- Li4GaBr5 [P3m1]: DFT-HSE06 calculated minimum vertical gap between the valence and conduction bands 3.16 eV, calculated fundamental gap including spin–orbit effects 2.85 eV